Q: What does r²SCAN with HSE06 band edges give for the point defect Mg_Hg in Mg₃HgO₄ (Cmmm, orthorhombic) (at the chemical potentials of the host's decomposition phases) (remark: Its formation energy is below zero at every Fermi level, so either the crystal takes up this defect in bulk, or a competing phase that would limit it isn't listed)?
A: The defect formation energy E^f for a mid-gap Fermi level is -0.90 eV.

Q: What does r²SCAN with HSE06 band edges give for the point defect W_Lu in Lu₆WO₁₂ (R3̄, rhombohedral) (optimal growth conditions for forming the defect) (remark: further charges may be stable)?
A: The defect formation energy E^f for a mid-gap Fermi level is -1.43 eV.